Simulation summary

metal-ferroelectric-metal stack of (111)-oriented Pca2_1 Hf0.5Zr0.5O2 and Rh(111) electrodes at zero bias, 10 cation planes thick, ordered alloy, fcc Rh strained to fit the film, abrupt single-domain model, polarization counted from cubic fluorite, at the interface that the polarization points toward; r²SCAN+rVV10 (remark: not checked against measurements); areal density of contacts from the film's Hf to the electrode's Rh 13.3 per nm²; shortest length of contacts from the film's Hf to the electrode's Rh 2.91 Å; mean length of contacts from the film's Hf to the electrode's Rh 3.24 Å